Task: estimate the r2SCAN+rVV10 result for lutetium oxyiodide [P4/nmm, #129].
Answer: E(VB) − E(VB−1) 0.00 eV

Task: estimate the r²SCAN result for ordered HgSn₀.₅Si₀.₅P₂ [I4̄, #82].
Answer: E(VB) − E(VB−1) 0.05 eV

Q: What does r²SCAN give for Ba(IO₃)₂·H₂O [C2/c, #15]?
A: The E(VB) − E(VB−1) is 0.00 eV.

Task: estimate the r2SCAN+rVV10 result for C₁₂H₁₃ClN₂O₄ [P2₁, #4].
Answer: E(VB) − E(VB−1) 0.00 eV

Q: What does r²SCAN give for Ba₂BiO₄ [C2, #5]?
A: The E(VB) − E(VB−1) is 0.00 eV.

Q: What does r2SCAN+rVV10 give for CsHgAsCl₆ [P312, #149]?
A: The E(VB) − E(VB−1) is 0.35 eV.

Task: estimate the r²SCAN result for CsRbMgF₄ [I4mm, #107].
Answer: E(VB) − E(VB−1) 0.00 eV

Q: What does r²SCAN give for bismuth(III) oxide [R3̄c, #167]?
A: The E(VB) − E(VB−1) is 0.38 eV.

Task: estimate the r2SCAN+rVV10 result for CsBe₂SbBr₈ [R3̄, #148].
Answer: E(VB) − E(VB−1) 0.04 eV

Task: estimate the r²SCAN result for KSiBO₄ [P31c, #159].
Answer: E(VB) − E(VB−1) 0.00 eV

Task: estimate the r2SCAN+rVV10 result for K2NaCdBr5 [Cmc21].
Answer: E(VB) − E(VB−1) 0.00 eV

Task: estimate the r²SCAN result for Mg₂Pt₃O₈ [R3̄m, #166].
Answer: E(VB) − E(VB−1) 0.18 eV

Task: estimate the r²SCAN result for Bi(TeO3)F [P21/m].
Answer: E(VB) − E(VB−1) 0.00 eV

Q: What does r2SCAN+rVV10 give for C₁₂H₈CuIN₄ [P1̄, #2]?
A: The E(VB) − E(VB−1) is 0.00 eV.

Q: What does r2SCAN+rVV10 give for C₇H₁₂N₂O₆ [P2₁, #4]?
A: The E(VB) − E(VB−1) is 0.00 eV.

Task: estimate the r²SCAN result for NaErWMoO₈ [I4̄, #82].
Answer: E(VB) − E(VB−1) 0.00 eV